Calculated properties

We ran MS0 on MgAu₂SiS₂Se₂ [No. 5] and found that its volume is 25 Å³ per atom.

When BaSrMg2Si2 [P4mm] (-3.6% uniaxial strain along [100]) is calculated with LDA (VWN), the density of states within about 0.2 eV of the Fermi level is 0.116 states/eV per atom.

When CdCu2O3 [Pmmn] (on the lattice of SrCu2O3) is calculated with DFT-LDA, the density of states within about 0.4 eV of the Fermi level is 0.352 states/eV per atom.

We ran r2SCAN meta-GGA on Ca2RuO4 [Cmce] (at 12 GPa) and found that its lattice constant a is 12.34 Å, its lattice constant b is 5.150 Å, its lattice constant c is 5.152 Å, its density is 4.976 g/cm³, its mean distance to the nearest neighbour is 2.030 Å and its shortest distance from O to its first shell of neighbours is 1.896 Å.

When Li₂CdGeS₄ [No. 121] is calculated with r2SCAN meta-GGA, the energy of formation is -1.0 eV per atom.

When Zr₃As₄ [No. 220] is calculated with r2SCAN meta-GGA, the volume is 19 Å³ per atom.

We ran DFT (PBEsol) on RbLi3S2 [C2/m] (+2.25% biaxial strain in the (100) plane) and found that its energy relative to the unstrained cell is 2.563 meV/atom and its mean in-plane stress, positive in tension is 1.010 GPa.

When Co₃In₂ [No. 164] is calculated with PET-OMat-S (machine-learned potential), the lowest optical phonon at the zone centre (negative if imaginary) is 105.3 cm⁻¹.

We ran r2SCAN meta-GGA on Cu₁₀AlIn [No. 189] (under biaxial strain of +1% in the (0001) plane) and found that its density of states within about 0.4 eV of the Fermi level is 0.273 states/eV per atom, its energy relative to the unstrained cell is 1.842 meV/atom and its mean in-plane stress, positive in tension is 2.733 GPa.

We ran r2SCAN meta-GGA on SnZn₅S₃TeSe₂ [No. 8] and found that its energy of formation is -0.6 eV per atom.

When VGa₁₂ [No. 204] is calculated with PET-OMat-S (machine-learned potential), the volume is 18 Å³ per atom.

We ran BEEF-vdW on AgHf2N3 [P-3m1] and found that its volume is 13 Å³ per atom.

When ε-FeSi (under 4 GPa) is calculated with PBE0, the computed band gap is 2.0 eV. Experimentally, FeSi (B20, P213) at ambient pressure has a band gap of 0.06 eV (approximate value).

When NbV₂Ge₂Si₄ [No. 42] is calculated with r2SCAN meta-GGA, the density of states within about 0.2 eV of the Fermi level is 0.368 states/eV per atom, the shear modulus (Hill average) is 128.3 GPa, the Young's modulus (Hill average) is 306.5 GPa, the Poisson's ratio (Hill average) is 0.195, the longitudinal speed of sound in a polycrystal is 7.516 km/s and the transverse speed of sound in a polycrystal is 4.627 km/s.

When Li₂CuBiS₄ [No. 121] is calculated with PBEsol+D3(BJ) (remark: doubtful: it includes the strain energy of another functional's geometry), the energy of formation is -0.6 eV per atom.

When Pd₂Fe₃Ni₂ [No. 160] is calculated with DFT (PBEsol), the net moment is 1.5 μB per atom.